DFT results

Crystal & Symmetry & Functional & Photon-energy span of the optically clear window above the lowest-lying plasmon mode [eV] & Photon-energy span of the hyperbolic band [eV] & CIELAB chroma C*$_{ab}$ & L* value & a* (+ red, − green) & b* component in CIE L*a*b* color space \\
\hline
CsMo$_{3}$S$_{3}$ & No. 176 & r²SCAN & 1.30 & 0.48 & 10 & 65 & 0.00 & -10 \\
Ba$_{2}$PbBiO$_{6}$ & No. 148 & r2SCAN+rVV10 & 0.75 & 0.00 & 16 & 36 & -12 & -11 \\
ZnSc$_{8}$Ti$_{9}$N$_{18}$ & No. 166 & r²SCAN & 0.00 & 0.00 & 6 & 51 & -2 & -6 \\
YMg3Hf12C4N12 & Im-3m & r²SCAN & 0.00 & 0.00 & 29 & 42 & 26 & -13 \\
Li$_{2}$PtAl$_{3}$O$_{6}$ & No. 194 & r²SCAN & 0.00 & 1.17 & 8 & 42 & 1 & -8 \\
Cs$_{6}$AuCd & No. 38 & r²SCAN & 7.69 & 0.00 & 13 & 59 & 9 & 10 \\
Cu$_{4}$AlS$_{5}$ & No. 82 & r²SCAN & 0.28 & 0.00 & 52 & 41 & 50 & 15 \\
Ca5BiO5 & P4/mmm & r²SCAN & 2.08 & 2.34 & 42 & 84 & -12 & 40 \\
In7Se2S7 & C2/m & r2SCAN+rVV10 & 0.00 & 0.00 & 13 & 50 & -1 & -13 \\
TlCdO$_{2}$ & No. 123 & r²SCAN & 0.00 & 0.00 & 16 & 46 & 14 & -9 \\
LiZrSe2 & I41/amd & r²SCAN & 0.00 & 0.78 & 9 & 51 & 2 & -9 \\
Ba$_{2}$SrC$_{6}$F$_{5}$ & No. 194 & r²SCAN & 1.50 & 1.86 & 74 & 58 & 37 & 64 \\
Cu2In6O5Br5 & Cmcm & r²SCAN & 0.00 & 1.17 & 27 & 48 & -4 & 27 \\
Ti$_{7}$Si$_{4}$N$_{13}$ & No. 166 & r²SCAN & 0.13 & 0.20 & 10 & 49 & -8 & -6 \\
LiPd$_{2}$Al$_{4}$ & No. 166 & r²SCAN & 0.00 & 0.00 & 39 & 78 & 28 & 26 \\
Sc$_{3}$HfTiN$_{5}$ & No. 160 & r²SCAN & 0.00 & 0.00 & 37 & 46 & 37 & 2 \\